According to r²SCAN, CdZn2SeTe2 (Cm) has a lattice constant a of 14.41 Å, a lattice constant b of 12.91 Å and a lattice constant c of 12.22 Å.
At the r²SCAN level, hafnium at the tantalum position (HfTa) in rhombohedral Al2Mo4TaW (R-3m) (site fraction 1/4) shows a lattice constant a of 4.464 Å, a lattice constant c of 21.89 Å, a mean distance from the doped site to its 8 nearest neighbours of 2.800 Å and a change in volume per atom of 0.512 %.
At the r2SCAN+rVV10 level, trigonal PtS2Se2Ta (P3m1) shows a lattice constant a of 3.526 Å and a lattice constant c of 11.67 Å.
At the r²SCAN level, copper at the ruthenium position (CuRu) in orthorhombic La3Ru (Pnma) (site fraction 1/8) shows a lattice constant a of 7.301 Å, a lattice constant b of 10.06 Å, a lattice constant c of 6.792 Å, a mean distance from the doped site to its 6 nearest neighbours of 3.043 Å and a change in volume per atom of 0.016 %.
According to r²SCAN, tin at the phosphorus position (SnP) (next to 1 Al and 3 In) in monoclinic Al2In3NP4 (Cm) (site fraction 1/12) has a lattice constant a of 6.769 Å, a lattice constant b of 19.86 Å, a lattice constant c of 3.885 Å, a mean distance from the doped site to its 4 nearest neighbours of 2.695 Å and a change in volume per atom of 2.011 %.
At the r²SCAN level, trigonal CaMg5P4 (P-3m1) shows a lattice constant a of 4.187 Å and a lattice constant c of 13.49 Å.
According to r²SCAN, bismuth at the sulfur position (BiS) in braggite (PdPt3S4) (site fraction 1/16) has a lattice constant a of 6.502 Å, a lattice constant c of 6.692 Å, a mean distance from the doped site to its 4 nearest neighbours of 2.602 Å and a change in volume per atom of 3.046 %.
According to r²SCAN, orthorhombic CuK2P (Cmcm) has a lattice constant a of 9.848 Å, a lattice constant b of 7.399 Å and a lattice constant c of 5.712 Å.